compound	symmetry	method	result
Na$_{2}$MgGeO$_{4}$	Pc	r2SCAN	density 3.23 g/cm^3; formation energy ΔE$_{cp}$ relative to the most competing phases -4 meV/atom; energy of cohesion 4.59 eV atom⁻¹
BaCaTi$_{2}$O$_{6}$	I4mm	r2SCAN	V/N 12 Å³ per atom